optB88-vdW predicts that LuScS2F2 [Imma] (remark: doubtful: it includes the strain energy of another functional's geometry) has a mixing energy relative to ScSF and LuSF in the P4/nmm structure of 11.34 meV atom⁻¹.